Calculated properties

DFT-HSE06 gives the (As_Ga + Be_Ga) complex in zinc-blende gallium(III) arsenide (#216) (charge 0, spin 1/2, about Cs symmetry, nucleus: Ga with 4 As at 2.45 to 2.46 Å, 6.13 Å from the atom with the most spin) a net spin on the atom (in its Voronoi cell) of 0.007 electrons, a net s spin on the atom (in its PAW sphere) of 0.003 electrons and a net p spin on the atom (in its PAW sphere) of 0.003 electrons. RPBE ΔSCF on r²SCAN+rVV10 geometries predicts that a C atom (bonded to 2 H, and to N and Ti of the surface) of intact adsorbed CH2 on bare TiN(100) (coverage 0.86 per nm²) (remark: its lab check passed, but had no case like this) has a core-level C 1s binding energy (from the Fermi level, calibrated to one measured line) of 284.74 eV. PBEsol ΔSCF on r²SCAN+rVV10 geometries gives a Ru atom (bonded to 9 C, and to Al of the surface) of intact adsorbed Ru(EtCp)2 on bare AlN(10-10) surface (adsorption density 0.59 nm⁻²) (remark: not checked against measurements; partly dissociated, with a bond stretched by over 18%; less sure for a transition metal in a compound) a core-level Ru 3d5/2 binding-energy shift (relative to Ru bonded to 10 C in gaseous Ru(EtCp)2) of -0.47 eV. DFT-HSE06 predicts that the (C_O + F_O) complex in ordered Hf0.5Zr0.5O2 (#7) (polar orthorhombic phase, Hf and Zr in alternate (001) planes, charge -2, spin 1/2, on the O site with 1 Hf and 2 Zr at a mean 2.11 Å and the O site with 2 Hf and 2 Zr at a mean 2.19 Å, about C1 symmetry, nucleus: O with 2 Hf at 2.13 to 2.18 Å and 2 Zr at 2.14 to 2.18 Å, 2.18 Å from the atom with the most spin) has a principal ¹⁷O hyperfine value (smallest in size) of 3.96 MHz, a principal ¹⁷O hyperfine value (middle in size) of 5.23 MHz, a principal ¹⁷O hyperfine value (largest in size) of -15.5 MHz and a core-polarization part of the isotropic ¹⁷O hyperfine coupling of 3.82 MHz. transition-state theory with Eckart tunneling on ωB97M-V//ωB97X-D3(BJ) predicts that the gas-phase protolysis WBr5 + H2O2 → W(OOH)Br4 + HBr (remark: this method missed its lab check on rates; strong spin-orbit coupling is left out) has a log10 of the reaction probability per collision (100 °C, high-pressure limit) of -8.0, a log10 of the reaction probability per collision (200 °C, high-pressure limit) of -7.5, a log10 of the reaction probability per collision (300 °C, high-pressure limit) of -7.1 and a log10 of the reaction probability per collision (400 °C, high-pressure limit) of -6.8. DFT-r2SCAN gives an unsupported nanowire of diameter 0.62 nm with its axis along [100], made of tetragonal zirconium trialuminide (#139) (D0_23, 7-atom axial repeat (Al5Zr2)) (remark: not checked against measurements; magnetic here, unlike the bulk, perhaps spuriously) an excess energy over the bulk crystal (0 K, surplus atoms referred to Zr metal) of 1.422 eV/atom and an excess energy per nominal surface area (0 K, surplus atoms referred to Zr metal) of 2.05 J/m². optB88-vdW//rev-vdW-DF2 gives the dissociation of adsorbed HCOOH to adsorbed HCO and OH on the Rh(111) surface with PF3 preadsorbed at a coverage of 3.0 nm⁻² (A = 1.01 nm²) (remark: not checked against measurements) a reaction energy (each species adsorbed separately) of 0.06 eV. HSE06 ΔSCF on r²SCAN geometries gives an O atom (neighbours Zn at 1.90 Å (which has 3 O), Zn at 1.95 Å (4 O), Zn at 1.98 Å (4 O), Zn at 2.04 Å (4 O); 2.84 Å from the defect) at interstitial H (charge -1; as H on metal; nearest metals Zn at 1.6 Å, Zn at 1.7 Å, Zn at 2.8 Å, Zn at 2.8 Å and Ga at 2.9 Å) in a-InGaZnO (In:Ga:Zn = 1:3:6) (remark: not checked against measurements; a learned potential made the glass; usually not the lowest form at this charge; includes a lasting rearrangement of the glass; without the cell's charged background, about 0.2 eV higher per unit of positive charge) a core-level O 1s binding-energy shift (relative to its element's mean in the defect-free film) of -0.90 eV. r²SCAN+rVV10 gives Pt(MeCp)Me3 adsorbed on hydroxylated bixbyite In2O3(111), with 3.4 bridging OH per nm² (molecular adsorption, coverage 0.56 nm⁻²) a shortest nonbonded distance from adsorbate C to surface In of 3.11 Å, a largest change in Pt-C bond length on adsorption of 0.031 Å and a largest change in C-C bond length on adsorption of 0.012 Å. harmonic transition-state theory on r²SCAN+rVV10//rev-vdW-DF2 gives the reaction Ni(CH2CHCH2)(Cp)* → Ni(CH2CHCH)(Cp)* + H* on Ni/Si-terminated NiSi(010) (axes b < a < c) (remark: the same calculation in rev-vdW-DF2 missed its lab check on barriers) a log10 of the forward rate constant in s⁻¹ (200 °C) of 4.5, a log10 of the forward rate constant in s⁻¹ (300 °C) of 6.1, a log10 of the forward rate constant in s⁻¹ (400 °C) of 7.2 and a log10 of the reaction probability per collision from the gas (300 °C) of 0.0. a mean-field microkinetic model on r²SCAN+rVV10//rev-vdW-DF2 (worse than guessing on published processes) gives thermal ALD of Ir on Ir(211) from Ir(MeCp)(chd), then CH3OH (doses: 10 Pa for 2 s then 100 Pa for 10 s, with 5 s purges, chd: 1,3-cyclohexadiene) (remark: this model missed its lab check; every site acts as a step edge in the model; the precursor already loosens a ligand as it lands; the model has no sink for the precursor's carbon, so any that stays limits growth; no growth of Ir, with solid C favoured; that may be false, as this functional puts deposition too far uphill; not yet steady) a net Ir growth per cycle (200 °C) of 0.042 atoms/nm². r²SCAN ΔSCF on r²SCAN+rVV10 geometries gives an F atom (in F5W; bonded to W; F-W 1.89 Å) of the adsorbed product of the step WF6 → WF5* + F* on bare InAs(110) surface (adsorption density 0.64 nm⁻²) (remark: its lab check passed, but had no case like this; the product may have lower forms; less sure, as electrons probably drifted into a level that the hole pulls down) a core-level F 1s binding energy (from the vacuum level of the adsorbate-free surface, calibrated to one measured line) of 689.08 eV. DFT-HSE06 gives near-interfacial V_O defect containing 2 added H atoms, a-SiO2 on a-InGaZnO4 (within non-crystalline SiO2, 5.6 Å from interface no. 1) (remark: one site in one model; includes a wider rearrangement of the stack; an unsure charge correction; the passivant doesn't stay bonded at the defect; not checked against measurements) a binding energy (positive if bound) relative to 2 separate atoms of interstitial H 4.1 Å into the amorphous SiO2 (Fermi level at the VBM of amorphous InGaZnO4) of 0.21 eV, a binding energy (positive if bound) relative to 2 separate atoms of interstitial H 4.1 Å into the amorphous SiO2 (Fermi level at mid-gap of amorphous InGaZnO4) of 0.21 eV and a binding energy (positive if bound) relative to 2 separate atoms of interstitial H 4.1 Å into the amorphous SiO2 (Fermi level at the CBM of amorphous InGaZnO4) of 0.21 eV. HISS predicts that N on O's site near the interface of amorphous HfO2 on amorphous InGaZn4O7 (1.9 Å into the amorphous InGaZn4O7 from interface 2, at a site bonded to 1 Ga + 1 In + 2 Zn, Fermi level at the VBM of amorphous InGaZn4O7, against N2 molecules and O2 molecules) (remark: one site in one model; includes a wider rearrangement of the stack; not converged with the cell's size; not checked against measurements) has a formation energy (charge +3) of -2.50 eV, a formation energy (charge +2) of 1.13 eV, a formation energy (charge +1) of 3.09 eV, a formation energy (charge 0) of 4.50 eV and a formation energy (charge -1) of 6.57 eV. r²SCAN-D4/SMD//B3LYP-D4 gives aqueous Si–N hydrolysis of the SiF3-NHSiH3 cluster model of SiN_x with water as the attacking species (associative reaction in pure water with 4 more waters included explicitly) (remark: this method missed its lab check; no saddle was found, so a constrained structure stands in for it) a Gibbs energy of the first transition state relative to the separated reactants (Si-O forms, 25 °C) of 20.7 kJ/mol and a Gibbs energy of the fourth transition state relative to the separated reactants (Si-N breaks, 25 °C) of -10.4 kJ/mol. DFT-r2SCAN gives β-Ga2O3:As (C2/m, [As] = 6.3×10²⁰ cm⁻³, on 1.67% of Ga sites) (charge-neutral periodic doping, site bonded to 6 oxygen atoms, cell fixed to the undoped r2SCAN lattice, dopant site symmetry m, no spin-orbit interaction) (remark: not checked against measurements; another form is close in energy, and other methods may prefer it) a shift on doping of the lowest level into which the conduction band edge splits of -1.491 eV, a spectral weight of the lowest level into which the conduction band edge splits of 14 %, a shift on doping of the second-lowest level into which the conduction band edge splits of 0.172 eV and a spectral weight of the second-lowest level into which the conduction band edge splits of 86 %. r²SCAN+rVV10 predicts that H at the Mo(110)/bilayer graphene coincidence interface (1 solute per 1.12 nm², 16:22 surface-cell coincidence, twist 6.2°, graphene strain -0.1% and -2.6%) (remark: the same calculation in r2SCAN missed its lab check; an idealized interface, with no sites tried inside the graphene) has a Rice-Wang change in the work of separation per solute atom (negative if embrittling) (solute on the Mo fracture surface) of -0.38 eV and a change in the work of separation per area (solute on the Mo fracture surface) of -0.05 J/m². binary-encounter-Bethe (BEB) theory on G0W0 levels//ωB97X-D3(BJ) predicts that gaseous GaMe(NHtBu) (name: (tert-butylamido)(methyl)gallium) (remark: not checked against measurements) has a total electron-impact ionization cross section at 50 eV of 20.2 Å², a total electron-impact ionization cross section at 70 eV of 21.2 Å², a total electron-impact ionization cross section at 100 eV of 20.5 Å², a total electron-impact ionization cross section at 200 eV of 16.4 Å², a total electron-impact ionization cross section at 500 eV of 9.79 Å² and a total electron-impact ionization cross section at 1000 eV of 6.02 Å². DFT-HSE06 gives a Ga vacancy near the interface of pseudomorphic Al0.25Ga0.75N on GaN(0001) (1.0 Å into the Al0.25Ga0.75N from interface 2, the N face, (000-1), of GaN against Al0.25Ga0.75N, at a site bonded to 4 N, Fermi level at the VBM of GaN, against α-Ga) (remark: one site in one model; the defect moves or rebonds away from this site; not converged with the cell's size; a hybrid's energy for a metal is a doubtful reference; not checked against measurements) a formation energy (charge +3) of 5.59 eV. DFT-r2SCAN predicts that an In atom (with a share of the trapped electrons; neighbours O at 2.09, 2.38, 2.38, 2.39 and 2.48 Å; nearest metal Zn at 2.75 Å; 2.98 Å from the defect) at interstitial H (charge -1; as a hydroxyl; nearest metals Zn at 2.4 Å, Zn at 2.5 Å, Zn at 2.8 Å, Zn at 2.8 Å and Zn at 2.8 Å) in a-InZnO (In:Zn = 1:1) (remark: such values missed their lab check, which had only other elements; a learned potential made the glass; it may ionize in a larger cell; metals trap two of the electrons, and in HSE06 such forms are almost never as stable as charge +1) has a quadrupole coupling C_Q of ¹¹⁵In of -353 MHz and a field-gradient asymmetry η of 0.04. rev-vdW-DF2//r²SCAN+rVV10 predicts that the reaction SiH2Cl* → SiH2* + Cl* (decomposition of an adsorbed fragment; the group's Cl moves to a surface Ge atom that is three or more bonds from its site, and its Si atom bonds to a surface Ge atom that is two bonds from its site) at the two atoms of one dimer (Ge-SiH2Cl and Ge-Cl) on otherwise clean Ge(001)-2×1 (2.56 nm² cell) (remark: not checked against measurements; the reference surface relaxed to a lower form) has a reaction energy (to the product, at the best site found) of 0.14 eV. DFT-HSE06 predicts that vanadium (V, which isn't a vacancy) on Si's site next to interstitial H in 4H-SiC (P63mc) (4H polytype, charge -2, spin 1, on the quasi-cubic site of Si, about Cs symmetry, nucleus: V with 1 H at 1.70 Å and 4 C at 2.05 to 2.10 Å, part of the defect and with the most spin) (remark: not checked against measurements) has a quadrupole coupling eQVzz/h of ⁵¹V of 7.51 MHz and a field-gradient asymmetry η of 0.20. DD-PBE0 + transition-state theory with r²SCAN prefactors predicts that amorphous indium tin zinc oxide (In:Sn:Zn = 3:1:2 in atomic ratio) with interstitial hydrogen (145-atom supercell, sample 2) (remark: a learned potential made the glass; the activation energy is too high, to judge by measurements on In-Ga-Zn oxides) has an activation energy of the defect's diffusivity (charge +1, 100 to 400 °C) of 0.96 eV and a log10 of the diffusivity's Arrhenius prefactor in cm²/s (charge +1, 100 to 400 °C) of -2.2. r²SCAN molecular dynamics gives the recoil ejection of MoF from the surface of initially clean Mo(100) surface with F at a coverage of 7.6 × 10¹⁴ cm⁻² (single trajectory, E_recoil = 7.767 eV, whole-group kick of MoF (shared ligands counted) outward along the surface normal, 8 Mo-Mo + 1 F-Mo anchoring bonds, Mo depth 1.60 Å below the highest atom, 0.79 nm² cell at 0 K) a kinetic energy of the MoF along the normal (at 15.51 fs) of 6.25 eV, a kinetic energy of the MoF along the normal (at 32.62 fs) of 4.58 eV, a kinetic energy of the MoF along the normal (at 51.42 fs) of 3.39 eV, a kinetic energy of the MoF along the normal (at 73.06 fs) of 2.46 eV, a kinetic energy of the MoF along the normal (at 102.48 fs) of 1.64 eV and a kinetic energy of the MoF along the normal (at 134.8 fs) of 1.11 eV.